{"formula": "Ag2PdCl4", "sg": "#64", "xc": "r2SCAN+rVV10", "net magnetization [μB per atom]": 0.00}
{"formula": "AgHgRu2O7", "sg": "#74", "xc": "DFT (r2SCAN)", "volume per atom [Å³ per atom]": 11.9}
{"formula": "Ga2Ge2AsTe", "sg": "P-3m1", "case": "neutral Ge vacancy", "xc": "r2SCAN+rVV10", "change in net spin moment caused by a single vacancy [μB]": 0.00}
{"formula": "V2O5", "sg": "P4/nmm", "case": "(102) surface", "xc": "DFT (r2SCAN)", "surface energy [J/m²]": 0.22}
{"formula": "TaInAl2", "sg": "#139", "xc": "DFT (r2SCAN)", "volumetric mass density [g/cm^3]": 8.34, "E_compound − E_competing phases [meV/atom]": 167, "cohesive energy per atom [eV per atom]": 4.48, "DOS(E_F) [per eV per atom]": 0.12}
{"formula": "NaSiO(OH)3", "sg": "R-3", "xc": "r2SCAN+rVV10", "ΔE_f [eV per atom]": -1.91}
{"formula": "NiMn7O16", "sg": "#10", "xc": "DFT (r2SCAN)", "net magnetization [μB per atom]": 0.00}
{"formula": "Ta2PtC (0001)", "sg": "#194", "xc": "DFT (r2SCAN)", "surface energy [J/m²]": 2.33}